Simulation summary

MoW3 (space group P2/m, monoclinic) / HSE03+SOC / density of states within about 0.2 eV of the Fermi energy: 0.360 states/eV per atom / ⟨v_F⟩: 7.833 10⁵ m/s